First-principles data

With r2SCAN+rVV10, we obtain for Sr3Sc2Bi4 (C2/m) a DOS effective mass md* of the conduction band of 5.0 m_e, a Nc at 300 K of 2.8e+20 per cm³, an energy difference between the first and second conduction bands of 0.13 eV, an effective mass of a hole (m*h) of 1.4 m_e, a hole density-of-states effective mass of 2.4 m_e and an effective density of states at the valence band edge at 300 K of 9.6e+19 per cm³.
With r2SCAN+U, we obtain for VO2 (vanadium dioxide) (Pnma) a me* of 4.30 m_e.
With r2SCAN meta-GGA, we obtain for Sc2MgAu (P4/mmm) a Fermi-level DOS including spin-orbit effects of 0.29 per eV per atom.
With r2SCAN meta-GGA, we obtain for Ni2Pt6Al (C2/m) a modulus of the Ni atomic spin moment with SO coupling of 0.96 μ_B, a modulus of the Pt atomic spin moment with SO coupling of 0.14 μ_B and a total spin moment M_spin with spin–orbit coupling (SOC) of 2.55 μB per formula unit.
With HSE06 hybrid DFT, we obtain for Rb2La2CeO6 (C2/m) a computed band-gap energy of 4.32 eV.
With r2SCAN meta-GGA, we obtain for Ti5Ga2C3 (R-3m) a R(450 nm) of 48 %, a R(550 nm) of 49 %, a R(633 nm) of 53 % and a R(650 nm) of 53 %.
With r2SCAN meta-GGA, we obtain for VNiPd2As2 (Pmc21) a product of resistivity and electron mean free path along the least favourable axis of 49.9 ×10⁻¹⁶ Ω m².
With r2SCAN meta-GGA, we obtain for NbCrGe (P-62m) a mean Bader effective charge QB of Nb of 0.89 e, a mean Bader effective charge QB of Cr of 0.45 e and a mean Bader effective charge QB of Ge of -1.34 e.